DFT results

Crystal & Symmetry & Case & Theory & Result & experimental value \\
\hline
FeO3Rb2 & C2/c & - & r²SCAN+U & volume 16.9 Å³/atom & - \\
CrSn2 & C2/c & - & PBE & largest atomic moment 2.19 μB; magnetisation 0.00 T; size of the spin polarisation at Fermi level 0.0 % & - \\
BrFeI5Th & P1 & - & r²SCAN+U & formation energy -1.12 eV/atom & - \\
Ge4La3Pd4 & Immm & - & PBEsol & density 8.27 g/cm³; states at Fermi level 0.67 per eV per atom & - \\
F6MoRh & Fm-3m & - & r2SCAN & volume 17.9 Å³/atom & - \\
Cl6ReV & P31m & - & r²SCAN+U+rVV10 & formation energy -1.14 eV/atom & - \\
Ce2GdTh6 & I4mm & - & r2SCAN & formation energy 0.03 eV/atom & - \\
Be2F5K & I-42m & - & HSE06 & calculated band gap 9.37 eV & - \\
ytterbium disilicide & P6/mmm & - & r2SCAN & density 6.95 g/cm³; energy above competing phases 28 meV/atom; cohesive energy 4.32 eV/atom & density 7.54 g/cm³ (hexagonal) \\
kappa-aluminum(III) oxide & - & - & HSE06 & calculated least direct gap 7.04 eV; density 3.78 g/cm³; energy above competing phases 24 meV/atom & density 3.72 g/cm³ (κ); Al2O3 (α (corundum), R-3c): band gap 9.0 eV (approximate value) \\
Cl2Er3IO3 & C2/m & - & PBE & formation energy -2.98 eV/atom & - \\
Al2CoFe3O8 & Imm2 & start: HSE06 & DFT (HSE06) & band gap of the HSE06 run from which G0W0 starts 1.27 eV & - \\